First-principles data

- 3C-SiC:Al (F-43m, 0.926% of C sites, [Al] = 4.5×10²⁰ cm⁻³), neutral dopants arranged periodically, fixed undoped r2SCAN cell, without spin-orbit interaction: r²SCAN (remark: not checked against measurements) fraction of the conduction band edge state on aluminum 1.0 %, spin splitting at the bottom of the conduction band (E_minority − E_majority) 0.007 eV